DFT results

We ran r²SCAN on MnPdPtZn [I-4m2] and found that its field gradient Vzz (Mn) is -1.65 ×10²¹ V/m², its field gradient's asymmetry (Mn) is 0.00, its quadrupole coupling size (Mn) is 13.2 MHz, its highest NQR line (Mn) is 3.95 MHz, its field gradient Vzz (Pd) is 5.74 ×10²¹ V/m² and its field gradient's asymmetry (Pd) is 0.00.

When Mg₁₄NbSn [Amm2] is calculated with r²SCAN, the field gradient Vzz (Nb) is 2.92 ×10²¹ V/m², the field gradient's asymmetry (Nb) is 0.13, the quadrupole coupling size (Nb) is 22.6 MHz, the highest NQR line (Nb) is 3.76 MHz, the field gradient Vzz (Sn) is -13.8 ×10²¹ V/m² and the field gradient's asymmetry (Sn) is 0.42.

We ran r²SCAN+rVV10 on Cs6MnTe4 [P63mc] and found that its field gradient Vzz (Mn) is 0.191 ×10²¹ V/m², its field gradient's asymmetry (Mn) is 0.00, its quadrupole coupling size (Mn) is 1.53 MHz and its highest NQR line (Mn) is 0.458 MHz.

When Ni3Ga2Al [P4/mmm] is calculated with r²SCAN, the field gradient Vzz (Ga) is -0.63 ×10²¹ V/m², the field gradient's asymmetry (Ga) is 0.00, the quadrupole coupling size (Ga) is 2.60 MHz, the highest NQR line (Ga) is 1.30 MHz, the field gradient Vzz (Al) is 0.44 ×10²¹ V/m² and the field gradient's asymmetry (Al) is 0.00.

We ran r²SCAN+U on NaCuRhCl₆ [C2/c] and found that its field gradient Vzz (Na) is -0.52 ×10²¹ V/m², its field gradient's asymmetry (Na) is 0.86, its quadrupole coupling size (Na) is 1.31 MHz, its highest NQR line (Na) is 0.730 MHz, its field gradient Vzz (Cu) is 21.4 ×10²¹ V/m² and its field gradient's asymmetry (Cu) is 0.04.

We ran r²SCAN on CaNi2Sn2 [C2/m] and found that its field gradient Vzz (Ca) is -3.23 ×10²¹ V/m², its field gradient's asymmetry (Ca) is 0.70, its quadrupole coupling size (Ca) is 3.19 MHz, its highest NQR line (Ca) is 0.647 MHz, its field gradient Vzz (Ni) is -2.04 ×10²¹ V/m² and its field gradient's asymmetry (Ni) is 0.46.

We ran r²SCAN on Zr₂NiAl₅ [Pbam] and found that its field gradient Vzz (Zr) is 1.29 ×10²¹ V/m², its field gradient's asymmetry (Zr) is 0.03, its quadrupole coupling size (Zr) is 5.49 MHz, its highest NQR line (Zr) is 1.65 MHz, its field gradient Vzz (Ni) is 3.09 ×10²¹ V/m² and its field gradient's asymmetry (Ni) is 0.08.

We ran r²SCAN on KVO2(SeO4)·H2O [P21/c] and found that its field gradient Vzz (K) is -1.04 ×10²¹ V/m², its field gradient's asymmetry (K) is 0.66, its quadrupole coupling size (K) is 1.51 MHz, its highest NQR line (K) is 0.809 MHz, its field gradient Vzz (V) is -8.28 ×10²¹ V/m² and its field gradient's asymmetry (V) is 0.86.

When RbBaGaF₆ [P-31c] is calculated with r²SCAN, the field gradient Vzz (F) is 7.82 ×10²¹ V/m² and the field gradient's asymmetry (F) is 0.22.

When C₁₄H₁₅Cl₂N₃Zn [P-1] is calculated with r²SCAN+rVV10, the field gradient Vzz (Zn) is 3.86 ×10²¹ V/m², the field gradient's asymmetry (Zn) is 0.97, the quadrupole coupling size (Zn) is 11.4 MHz and the highest NQR line (Zn) is 3.03 MHz.

We ran r²SCAN on Sc₄MgAgGa₂ [R-3m] and found that its field gradient Vzz (Ga) is 0.03 ×10²¹ V/m².

We ran r²SCAN+rVV10 on TlTaPS5 [C2/m] and found that its field gradient Vzz (P) is -2.43 ×10²¹ V/m² and its field gradient's asymmetry (P) is 0.08.

We ran r²SCAN+U on Be3Mn4Si3O12Se [P-43n] and found that its field gradient Vzz (Be) is -0.006 ×10²¹ V/m², its field gradient's asymmetry (Be) is 0.10, its quadrupole coupling size (Be) is 0.0070 MHz, its highest NQR line (Be) is 0.0035 MHz, its field gradient Vzz (Mn) is -0.194 ×10²¹ V/m² and its field gradient's asymmetry (Mn) is 0.05.

When Sr₃Pd₇B₂ [R-3m] is calculated with r²SCAN, the field gradient Vzz (B) is -0.47 ×10²¹ V/m², the field gradient's asymmetry (B) is 0.00, the quadrupole coupling size (B) is 0.463 MHz and the highest NQR line (B) is 0.232 MHz.

We ran r²SCAN on CdMnGa₄S₈ [P-4] and found that its field gradient Vzz (Cd) is 3.34 ×10²¹ V/m², its field gradient's asymmetry (Cd) is 0.00, its field gradient Vzz (Mn) is 2.53 ×10²¹ V/m², its field gradient's asymmetry (Mn) is 0.00, its quadrupole coupling size (Mn) is 20.2 MHz and its highest NQR line (Mn) is 6.05 MHz.

We ran r²SCAN+rVV10 on Rb₈Sb₂Po [Immm] and found that its field gradient Vzz (Sb) is -5.43 ×10²¹ V/m², its field gradient's asymmetry (Sb) is 0.05, its quadrupole coupling size (Sb) is 71.3 MHz, its highest NQR line (Sb) is 21.4 MHz, its field gradient Vzz (Po) is 19.0 ×10²¹ V/m² and its field gradient's asymmetry (Po) is 0.08.

We ran r²SCAN+rVV10 on C₁₆H₁₀CoN₁₂ [C2/m] and found that its field gradient Vzz (Co) is -12.1 ×10²¹ V/m², its field gradient's asymmetry (Co) is 0.25, its quadrupole coupling size (Co) is 123 MHz and its highest NQR line (Co) is 26.2 MHz.

We ran r²SCAN+rVV10 on CrTeSe [P2₁/m] and found that its field gradient Vzz (Se) is -5.65 ×10²¹ V/m² and its field gradient's asymmetry (Se) is 0.65.

We ran r²SCAN+rVV10 on Sr₁₂As₅N₂ [C2/m] and found that its field gradient Vzz (N) is -0.70 ×10²¹ V/m², its field gradient's asymmetry (N) is 0.63, its quadrupole coupling size (N) is 0.347 MHz and its highest NQR line (N) is 0.315 MHz.

We ran r²SCAN+U+rVV10 on TlCuSbBr₆ [C2] and found that its field gradient Vzz (Tl) is -2.04 ×10²¹ V/m², its field gradient's asymmetry (Tl) is 0.79, its field gradient Vzz (Cu) is -11.0 ×10²¹ V/m², its field gradient's asymmetry (Cu) is 0.02, its quadrupole coupling size (Cu) is 58.3 MHz and its highest NQR line (Cu) is 29.1 MHz.

When Ba2InGa2Sb4 [C2/m] is calculated with r²SCAN+rVV10, the field gradient Vzz (Ba) is -1.68 ×10²¹ V/m², the field gradient's asymmetry (Ba) is 0.68, the quadrupole coupling size (Ba) is 9.58 MHz, the highest NQR line (Ba) is 5.15 MHz, the field gradient Vzz (In) is 3.58 ×10²¹ V/m² and the field gradient's asymmetry (In) is 0.10.

When V4CrRu [Cmmm] is calculated with r²SCAN, the field gradient Vzz (Cr) is -1.87 ×10²¹ V/m², the field gradient's asymmetry (Cr) is 0.22, the quadrupole coupling size (Cr) is 6.79 MHz, the highest NQR line (Cr) is 3.42 MHz, the field gradient Vzz (Ru) is -1.15 ×10²¹ V/m² and the field gradient's asymmetry (Ru) is 0.99.

When orthorhombic rhenium hexafluoride is calculated with r²SCAN+rVV10, the field gradient Vzz (Re) is -30.9 ×10²¹ V/m², the field gradient's asymmetry (Re) is 0.81, the quadrupole coupling size (Re) is 1450 MHz and the highest NQR line (Re) is 396 MHz.

We ran r²SCAN on K₂PbF₆ (potassium hexafluoroplumbate) [P-3m1] and found that its field gradient Vzz (F) is 13.0 ×10²¹ V/m² and its field gradient's asymmetry (F) is 0.07.